According to r²SCAN, a (010)-oriented Cs2AuBi surface (space group P21/m) has a surface energy σ of 0.1 J/m2. At the r²SCAN level, a (011)-oriented Ba2Sb2Te5 surface (space group P212121) shows a surface energy σ of 0.2 J/m2. According to r²SCAN, a (100)-oriented CuAsTe surface (space group Pnma) has a surface energy σ of 0.3 J/m2. At the r²SCAN level, a (111)-oriented Cr3CoNiSiC surface (space group F-43m) shows a surface energy σ of 2.4 J/m2. At the r2SCAN+rVV10 level, a (001)-oriented Sb8Se3S9 surface (space group P-1) shows a surface energy σ of 0.2 J/m2. According to r2SCAN+rVV10, a (101)-oriented TiTe3 surface (space group P21/m) has a surface energy σ of 0.3 J/m2. At the r²SCAN level, a (111)-oriented MoMnFe surface (space group P4122) shows a surface energy σ of 2.5 J/m2. At the r²SCAN level, a (001)-oriented CuMnS4 surface (space group P21/c) shows a surface energy σ of 0.3 J/m2.